DFT results

When an yttrium interstitial in yttrium bismuth oxide Y3BiO3 [C2/m] (at the allowed chemical potentials that minimize its formation energy) is calculated with r2SCAN with HSE06 band edges, the defect formation enthalpy with the Fermi energy at midgap is 4.31 eV.